Calculated properties

HfTi3Al2C2 (P3m1), point defect Mg_Ti (site 3 of 3), on 1 of 12 sublattice sites; HSE06; DOS within ~0.4 eV of EF 0.303 states/eV per atom
Al2VO5 (Cmcm); PBEsol; DOS within ~0.4 eV of EF 0.343 states/eV per atom; degree of spin polarisation around EF 98.59 %; G_VRH 97.78 GPa; Hill Young's modulus EH 251.5 GPa; largest single-site spin moment (m_max) 0.797 Bohr magnetons; polycrystalline Poisson's ratio ν (Hill average) 0.286